Computed values

rev-vdW-DF2 predicts that the band of the Ga-O stretch of OH bonded to Ga (one mode per cell) at the reacting site after the step O-H* + SiMe3(NMe2) → O-SiMe3* + HNMe2 on amorphous InGaZnO4 with 6.9 OH per nm² (1.2 nm² cell) (remark: not checked against measurements; one small patch, and a learned potential made the glass; the product may have lower forms) has an infrared intensity per cell for polarization perpendicular to the surface of 7.2 km/mol. rev-vdW-DF2 predicts that the band of the C-H stretch of CH3 bonded to N (the higher in wavenumber of 2 such; 2 modes per cell) at the reacting site after the step SiMe2(NMe2)2 → SiMe2(NMe2)* + NMe2* on bare (0001) surface of α-Al₂O₃ (simulation cell of 1.4 nm²) (remark: not checked against measurements; other bonds also changed, which the equation doesn't show; the product may have lower forms) has an infrared intensity per cell for polarization perpendicular to the surface of 6.9 km/mol. rev-vdW-DF2 predicts that the band of the Si-O stretch of OH bonded to Si (mixed with the motion of the slab's own bonds; one mode per cell) at the reacting site after the step O-HfBr3* + H2S → O-HfBr2(SH)* + HBr (earlier: HfBr4 binds at O-H and loses Br as HBr) on low-cristobalite SiO₂(101) (single-silanol coverage: 4.9 nm⁻²) (simulation cell of 1.6 nm²) (remark: not checked against measurements; the product may have lower forms) has an infrared intensity per cell for polarization perpendicular to the surface of 43 km/mol. r2SCAN+rVV10 predicts that the band of the bend of CH bonded to C and Si (the higher in wavenumber of 2 such; one mode per cell) at the reacting site after the step C2H2(g) → C2H2* (at the two atoms of one dimer (bare Si and bare Si)) on Si(001)-2×1 with adsorbed H on all spectator sites (simulation cell of 2.4 nm²) (remark: not checked against measurements; the product may have lower forms) has an infrared intensity per cell for polarization perpendicular to the surface of 0.0 km/mol. r2SCAN+rVV10 predicts that the band of the in-plane vibration of H bonded to three Mo (mixed with the up-and-down vibration of H bonded to three Mo; the 3rd highest in wavenumber of 3 such; 2 modes per cell) at the reacting site after the step SiH3* → SiH2* + H* (earlier: SiH4 dissociates at its bond to H) on clean Mo(110) surface (simulation cell of 1.1 nm²) (remark: not checked against measurements; the product may have lower forms) has an infrared intensity per cell for polarization perpendicular to the surface of 0.3 km/mol. rev-vdW-DF2 gives the band of the wag of CH2 bonded to C and Ru (mixed with the bend of CH bonded to two C and Pt; one mode per cell) at the reacting site after the step Pt(MeCp)Me3 → C9H15Pt* + H* (Pt(MeCp)Me3 dissociates at a C-H bond of the ring's methyl) on p(2×2)-O on Ru(0001) at a quarter monolayer in hcp hollows (simulation cell of 1.0 nm²) (remark: not checked against measurements; the product may have lower forms) an infrared intensity per cell for polarization perpendicular to the surface of 0.1 km/mol. PBEsol gives the band of the bend of OH bonded to two Hf (the lower in wavenumber of 2 such; 2 modes per cell) at the reacting site before the step O-H* + Si(nPr)Cl3 → O-Si(nPr)Cl2* + HCl on hydroxylated m-HfO₂(-111) (2.3 terminal OH and 2.3 μ-OH per nm²) (simulation cell of 1.3 nm²) (remark: not checked against measurements) an infrared intensity per cell for polarization perpendicular to the surface of 43 km/mol. rev-vdW-DF2 gives the band of the skeletal bend at C bonded to Ni, O and Rh (mixed with the antisymmetric Ni-C stretch of C bonded to Ni, O and Rh; the lower in wavenumber of 2 such; one mode per cell) at the reacting site after the step Ni(CO)4 → Ni(CO)3* + CO* on clean Rh(111) surface (simulation cell of 1.0 nm²) (remark: not checked against measurements; the product may have lower forms) an infrared intensity per cell for polarization perpendicular to the surface of 0.0 km/mol. PBEsol gives the band of the scissor of NH2 bonded to two Si (one mode per cell) at the reacting site before the step N-MoF5* + N2H4 → N-MoF4(NHNH2)* + HF (earlier: MoF6 binds at N-H and loses F as HF; one surface proton had also moved) on β-Si3N4(0001) with 6.0 NH2 and 6.0 NH per nm² (1.5 nm² cell) (remark: not checked against measurements; rough, from few k-points) a total in-plane IR intensity per cell (both components added) of 98 km/mol. rev-vdW-DF2 predicts that the band of the antisymmetric Si-C stretch of CH3 bonded to Si (mixed with the rock of CH3 bonded to Si; 2 modes per cell) at the reacting site after the step Ge-H* + SiMe3(NMe2) → Ge-SiMe3* + HNMe2 on H/Ge(111) at 1 ML coverage (one H atop each surface Ge) (simulation cell of 1.2 nm²) (remark: not checked against measurements; the product may have lower forms) has an infrared intensity per cell for polarization perpendicular to the surface of 0.0 km/mol. rev-vdW-DF2 predicts that the band of the antisymmetric C-H stretch of CH3 bonded to N (the higher in wavenumber of 2 such; 10 modes per cell) at the reacting site after the step Hf(NMe2)4 → Hf(NMe2)3* + NMe2* on clean Al(111) surface (simulation cell of 1.1 nm²) (remark: not checked against measurements; the product may have lower forms) has an infrared intensity per cell for polarization perpendicular to the surface of 48 km/mol. PBEsol predicts that the band of the bend of OH bonded to three La (the highest in wavenumber of 4 such; one mode per cell) at the reacting site after the step O-H* + O-HfCl3* → (O)2HfCl2* + HCl (earlier: HfCl4 binds at O-H and loses Cl as HCl) on hydroxylated hexagonal La₂O₃(0001) surface with 10.0 OH/nm² (simulation cell of 1.2 nm²) (remark: not checked against measurements; one of several forms of this termination; the product may have lower forms; rough, from few k-points) has a total in-plane IR intensity per cell (both components added) of 340 km/mol. r2SCAN+rVV10 gives the band of the antisymmetric deformation of CH3 bonded to N (mixed with the umbrella of CH3 bonded to N; the lower in wavenumber of 2 such; 2 modes per cell) at the reacting site after the step SiMe3(NMe2) → SiMe3* + NMe2* on clean AlN(10-10) (simulation cell of 0.9 nm²) (remark: not checked against measurements; the product may have lower forms) an infrared intensity per cell for polarization perpendicular to the surface of 1.8 km/mol. r2SCAN+rVV10 predicts that the band of the rock of CH3 bonded to Si (the highest in wavenumber of 3 such; 3 modes per cell) at the reacting site after the step O-H* + SiMe3(NMe2) → O-SiMe3* + HNMe2 on hydroxylated monoclinic ZrO2(001), with 7.5 bridging OH per nm² (1.1 nm² cell) (remark: not checked against measurements; the product may have lower forms) has an infrared intensity per cell for polarization perpendicular to the surface of 12 km/mol.